Ni3Sn2In2 (C2/m)
functional: r²SCAN
mean distance d_avg of the 5 nearest atoms from the In site: 2.678 Å